Calculated properties

transition-state theory on optB88-vdW//r²SCAN+rVV10 predicts that the reaction O-H* + SiH3(NSi2H6) → O-SiH2(NSi2H6)* + H2 on amorphous SiO2 with 4.1 OH/nm² (in-plane cell area 1.45 nm², pressure of the gas 10 Pa) (remark: r2SCAN+rVV10 missed its lab check on sticking probabilities; one patch of a glass that a learned potential made; the slab has a lower form; with estimated vibrations) has a common logarithm of the forward reaction rate coefficient (per second, from the adsorbed state) at 250 °C of -3.6.
LAK on r²SCAN geometries predicts that an O atom (bonded to 3 Ga at 1.86 to 2.09 Å) in am-Ga2O3 (pristine, quenched model 3) (remark: such values missed their lab check; a learned potential made the glass) has a ¹⁷O quadrupolar coupling constant C_Q of 5.99 MHz.
r²SCAN with semicore states predicts that a Zn atom (bonded to 4 O at 1.89 to 2.42 Å) in amorphous oxide with a metal composition of In:Ga:Zn = 1:1:4 (pristine, quenched model 4) (remark: such values missed their lab check; a learned potential made the glass) has a C_Q (e²qQ/h) of ⁶⁷Zn of 43.0 MHz.
PBE0-D3(BJ) predicts that the gas-phase reaction Ge(NEtMe)4 → Ge(NHMe)(NEtMe)3 + C2H4 (remark: not checked against measurements) has a one-step activation enthalpy at 298 K of 269.1 kJ/mol and a single-step entropy of the transition state relative to the reactants at 298 K and 1 bar of 11 J/(mol K).